r2SCAN meta-GGA predicts that monoclinic Cs3S12Sc8 [#10] has a density of 3.46 g/cc, a cohesive energy per atom of 5.09 eV atom⁻¹ and a D(E_F) of 0.296 per eV per atom.
DFT (PBEsol) gives orthorhombic Au8Mg7OsSn9Y2 [#44] a density of 8.67 g/cc and a D(E_F) of 0.46 per eV per atom.
r2SCAN+U+rVV10 predicts that TlFe(BO3)(NO3) [R3] has a density of 4.72 g/cc and a signed distance to the hull of all other phases (positive above) of 106 meV per atom.
r2SCAN meta-GGA predicts that trigonal AlC3NSi3 [#156] has a density of 3.23 g/cc, a signed distance to the hull of all other phases (positive above) of 34 meV per atom and a cohesive energy per atom of 6.25 eV atom⁻¹.